Simulation summary

Within PBE, the (001) surface of B20 CoGe (space group P213) (11.6 Å film) is found to have a work function of 4.50 eV.

the epsilon-iron monosilicide(0 0 1) surface (space group P213) (8.8 Å thick film) was studied in PBE (remark: doubtful), where its work function equals 4.57 eV.

The (010) surface of TiNiGe2 (space group Pmn21) (11.8 Å film) was studied in LDA (remark: doubtful: it includes the strain energy of another functional's geometry), where its surface energy equals 1.43 J/m2.

Bi at the Se position (site 2 of 3) in trigonal Mo2Se3Te (space group P3m1) (1 in every 12 substituted) was studied in PBE+D3(BJ), where its lattice constant a equals 3.346 Å, its lattice constant c equals 13.04 Å, its mean distance from the doped site to its 3 nearest neighbours equals 2.843 Å and its change in volume per atom equals 1.536 %.

Hf at the Ca position (14-fold site) in orthorhombic Ca2CdGe (calcium cadmium germanide) (space group Fmmm) (25% Hf doping) was studied in PBEsol (remark: doubtful: the average over energy may be far from the value at the Fermi level itself, and can even change the other way), where its density of states within about 0.4 eV of the Fermi level equals 0.477 states/eV per atom.

Within PBE, a neutral missing N atom (next to 3 Ge and 1 Mg) in rhombohedral magnesium germanium nitride (space group R3m) (28-atom cell, chemical potentials of the pure elements) (remark: doubtful: it includes the strain energy of another functional's geometry) is found to have a formation energy of 2.42 eV.

Within HSE06@PBE, a neutral Hf-on-Sn antisite in HfSnO4 (space group Cmmm) (24-atom cell) is found to have a calculated widest gap near the Fermi level of 4.375 eV and a calculated gap between filled and empty levels of 4.375 eV.

The (110) surface of HfGeTe4 (space group Cmc21) (3.8 Å film) was studied in HSE06@PBE, where its calculated smallest direct gap equals 2.084 eV.

the WC-type molybdenum monocarbide(11-20) surface (7.3 Å thick film) was studied in LDA, where its work function equals 4.57 eV. As measured, MoC (phase not stated) has a work function of 3.8 eV.

trigonal HfZr2N3 (hafnium zirconium nitride) (space group P-3m1) was studied in LDA, where its volume equals 11.5 Å³/atom.

Neutral Bi on the Te site (site 2 of 3) in a sheet of BiSb3S3Te3 (20-atom supercell) was studied in PBE (remark: doubtful), where its work function equals 4.80 eV.

Within PBE, the (010) surface of Al6As3SbP2 (space group Cm) (6.0 Å film) (remark: doubtful: it includes the strain energy of another functional's geometry) is found to have a surface energy of 0.88 J/m2.